When AlIr3Ti2 (space group P4/mmm) is calculated with BLYP, the near-Fermi-level density of states (DOS, window half-width ≈ 0.2 eV) is 0.618 states/eV per atom.
We ran DFT-LDA on NiPt2W (space group I4/mmm) (constrained to the WRu2Ni lattice) and found that its near-Fermi-level density of states (DOS, window half-width ≈ 0.2 eV) is 0.660 states/eV per atom, its average Fermi velocity is 3.562 10⁵ m/s and its maximum spin magnetic moment on a single atom is 0.000 μB.
When Ti2Hf2O (space group P4/mmm) is calculated with HSE06 hybrid DFT, the near-Fermi-level density of states (DOS, window half-width ≈ 0.2 eV) is 0.503 states/eV per atom, the Hill shear modulus is 88.23 GPa, the VRH Young's modulus is 221.1 GPa, the elastic stiffness constant C11 is 207.9 GPa, the elastic stiffness constant C12 is 120.2 GPa and the elastic stiffness constant C13 is 103.7 GPa.
We ran DFT (PBEsol) on Cu2La2SbP (space group P-6m2) and found that its near-Fermi-level density of states (DOS, window half-width ≈ 0.2 eV) is 0.831 states/eV per atom, its Hill shear modulus is 52.24 GPa, its VRH Young's modulus is 131.9 GPa, its unscreened plasma energy averaged over polarisation directions is 3.128 eV, its basal-plane Drude plasma energy ħω_p is 3.574 eV and its c-axis unscreened plasma energy is 1.950 eV.
When Ca2AuAg (space group P4/mmm) is calculated with DFT-LDA, the near-Fermi-level density of states (DOS, window half-width ≈ 0.2 eV) is 0.644 states/eV per atom and the average Fermi velocity is 6.580 10⁵ m/s.
We ran r2SCAN meta-GGA on Sc3SbSe2 (space group Immm) (at 0.5 GPa) and found that its near-Fermi-level density of states (DOS, window half-width ≈ 0.2 eV) is 0.526 states/eV per atom.
When CrC2 (space group P6/mmm) (constrained to the CrB2 lattice) is calculated with r2SCAN meta-GGA, the near-Fermi-level density of states (DOS, window half-width ≈ 0.2 eV) is 0.362 states/eV per atom, the average Fermi velocity is 5.591 10⁵ m/s, the degree of spin polarisation around EF is 9.02 % and the maximum spin magnetic moment on a single atom is 2.779 μB.
We ran DFT (PBEsol) on ZnHfAl (space group I4mm) (constrained to the MgHfZn lattice) and found that its near-Fermi-level density of states (DOS, window half-width ≈ 0.2 eV) is 0.572 states/eV per atom, its average Fermi velocity is 4.923 10⁵ m/s, its unscreened plasma energy averaged over polarisation directions is 4.843 eV, its basal-plane Drude plasma energy ħω_p is 5.031 eV, its c-axis unscreened plasma energy is 4.443 eV and its ⟨ρλ⟩ (orientational average) is 11.97 10⁻¹⁶ Ω m².
When SnScY (space group P4/nmm) is calculated with mBEEF, the near-Fermi-level density of states (DOS, window half-width ≈ 0.2 eV) is 0.674 states/eV per atom.
When LaPtZn (space group P-6m2) is calculated with optB88-vdW, the near-Fermi-level density of states (DOS, window half-width ≈ 0.2 eV) is 0.632 states/eV per atom and the average Fermi velocity is 4.807 10⁵ m/s.
When manganese disilicide (MnSi2) (space group P4/mmm) is calculated with MS2, the near-Fermi-level density of states (DOS, window half-width ≈ 0.2 eV) is 0.362 states/eV per atom, the average Fermi velocity is 2.355 10⁵ m/s, the degree of spin polarisation around EF is -75.74 % and the maximum spin magnetic moment on a single atom is 0.752 μB.
We ran DFT (PBEsol) on ordered Sn0.6Ge0.4 (space group Imm2) (at 0.5 GPa) and found that its near-Fermi-level density of states (DOS, window half-width ≈ 0.2 eV) is 0.102 states/eV per atom.
We ran DFT (PBEsol) on Cu3AsS4 (space group P-43m) ((111) in-plane biaxial strain of +2%) and found that its near-Fermi-level density of states (DOS, window half-width ≈ 0.2 eV) is 0.365 states/eV per atom, its elastic strain energy is 6.028 meV/atom and its mean in-plane stress σ∥ (positive = tensile) is 2.631 GPa.
When Fe2Sr2OS2Cl2 (space group I4/mmm) (-2% uniaxial deformation along [001]) is calculated with r2SCAN+rVV10, the near-Fermi-level density of states (DOS, window half-width ≈ 0.2 eV) is 0.350 states/eV per atom, the degree of spin polarisation around EF is -96.88 % and the maximum spin magnetic moment on a single atom is 3.571 μB.
We ran DFT (PBEsol) on OsTlOCl4 (space group C2/m) and found that its near-Fermi-level density of states (DOS, window half-width ≈ 0.2 eV) is 0.458 states/eV per atom.
When Au2MgCa (space group P4/mmm) is calculated with HISS, the near-Fermi-level density of states (DOS, window half-width ≈ 0.2 eV) is 0.335 states/eV per atom, the average Fermi velocity is 9.285 10⁵ m/s, the Hill shear modulus is 25.48 GPa, the VRH Young's modulus is 67.30 GPa, the elastic stiffness constant C11 is 77.67 GPa and the elastic stiffness constant C12 is 55.14 GPa.
We ran HISS+SOC on SnLaN (space group P4/nmm) and found that its near-Fermi-level density of states (DOS, window half-width ≈ 0.2 eV) is 0.635 states/eV per atom.
We ran LDA (VWN) on Al3Cu2Sc (space group P6/mmm) and found that its near-Fermi-level density of states (DOS, window half-width ≈ 0.2 eV) is 0.298 states/eV per atom.
When TaZrHf2N4 (space group Pmm2) is calculated with DFT (PBEsol), the near-Fermi-level density of states (DOS, window half-width ≈ 0.2 eV) is 0.342 states/eV per atom, the Hill shear modulus is 169.6 GPa, the VRH Young's modulus is 426.7 GPa, the isotropic Poisson ratio (VRH) is 0.258, the longitudinal sound speed in the polycrystalline material is 6.405 km s⁻¹ and the aggregate shear-wave velocity VS is 3.657 km s⁻¹.
We ran r2SCAN meta-GGA on titanium monophosphide (TiP) (space group Fm-3m) and found that its near-Fermi-level density of states (DOS, window half-width ≈ 0.2 eV) is 0.641 states/eV per atom and its average Fermi velocity is 5.351 10⁵ m/s.
We ran r2SCAN meta-GGA on gallium(I) oxide (Ga2O) (space group P63mc) and found that its near-Fermi-level density of states (DOS, window half-width ≈ 0.2 eV) is 0.115 states/eV per atom.
We ran HSE06 hybrid DFT on Cd3Nb (space group Pm-3m) and found that its near-Fermi-level density of states (DOS, window half-width ≈ 0.2 eV) is 0.326 states/eV per atom and its average Fermi velocity is 6.445 10⁵ m/s.
When Ba2GaO4 (space group I4/mmm) is calculated with r2SCAN+SOC, the near-Fermi-level density of states (DOS, window half-width ≈ 0.2 eV) is 1.248 states/eV per atom.
When Pt2Mg2Ca (space group I4/mmm) (constrained to the CaMg2Au2 lattice) is calculated with HSE06 hybrid DFT, the near-Fermi-level density of states (DOS, window half-width ≈ 0.2 eV) is 0.306 states/eV per atom.